According to r2SCAN+rVV10, hexagonal ZnK₃RbSb₂ [P6₃/mmc, no. 194] has an electron mass (in the ab plane) of 0.25 m_e and an electron mass (along c) of 0.21 m_e.

According to r2SCAN+U, Mg5FeO6 [C2/m] has an electron mass (along b) of 6.6 m_e and an electron mass (at 2° from a) of 23 m_e.